DFT results

## tetragonal BaMgSi (P4/nmm)
DFT (r2SCAN) results
remark: only rough, in a semimetal
ratio of the second-greatest to the greatest of the three principal plasma energies: 1

## Sr2C6P (P-3m1)
r²SCAN+rVV10 results
ratio of the second-greatest to the greatest of the three principal plasma energies: 1